First-principles data

* a-Sb₀.₃₆Te₀.₆₄: r²SCAN+rVV10 (remark: a learned potential made the glass) material density 5.869 g/cm3, Young's modulus E 20.4 GPa, formation energy relative to the pure elements 0.0137 eV atom⁻¹
* a-Ti₀.₅₈Nb₀.₃₆Y₀.₀₆O₂.₁₅: r²SCAN+rVV10 (remark: a learned potential made the glass) material density 4.391 g/cm3, Young's modulus E 108 GPa, average number of nearest neighbors per cation 5.85, mean bond length ⟨d⟩ 1.988 Å, formation energy relative to the pure elements -3.14 eV atom⁻¹
* a-HfAlZrOxNy (Hf:Al:Zr = 77:15:8, O:N = 78:22): r2SCAN meta-GGA (remark: a learned potential made the glass) static dielectric constant 20.4
* a-Ge₀.₂₃Te₀.₂₇Se₀.₅: r2SCAN meta-GGA (remark: a learned potential made the glass) static dielectric constant 11.9
* a-ZrLaOxNy (Zr:La = 92:8, O:N = 58:42): r²SCAN+rVV10 (remark: a learned potential made the glass) material density 5.575 g/cm3, Young's modulus E 140 GPa, average number of nearest neighbors per cation 6.03, mean bond length ⟨d⟩ 2.186 Å, formation energy relative to the pure elements -2.78 eV atom⁻¹
* a-SiZrBaOxNy (Si:Zr:Ba = 79:14:7, O:N = 23:77): r²SCAN with HSE06's shift (remark: a learned potential made the glass) calculated Tauc gap 3.45 eV, n(633 nm) 2.074
* amorphous In44Sn30Mg26 oxide: r²SCAN with HSE06's shift (remark: a learned potential made the glass) n(633 nm) 2.025
* a-Zr₀.₅₅Al₀.₂₇Y₀.₁La₀.₀₈O₁.₇₇₅: r²SCAN with HSE06's shift (remark: a learned potential made the glass) calculated Tauc gap 5.37 eV, n(633 nm) 2.035
* a-Sn₀.₄₈In₀.₂₆Ga₀.₁₅Zn₀.₁₁O₁.₆₈₅: r²SCAN with HSE06's shift (remark: a learned potential made the glass) n(633 nm) 2.050
* a-Ge₀.₂₆Te₀.₁₁Se₀.₄₅S₀.₁₈: r²SCAN with HSE06's shift (remark: a learned potential made the glass) n(1550 nm) 2.465
* amorphous Si70Sr30 oxynitride with 67% N: r²SCAN with HSE06's shift (remark: a learned potential made the glass) calculated Tauc gap 4.15 eV, n(633 nm) 1.890
* a-Hf₀.₄₂Si₀.₃Al₀.₂₈O₁.₈₆: r2SCAN meta-GGA (remark: a learned potential made the glass) static dielectric constant 10.5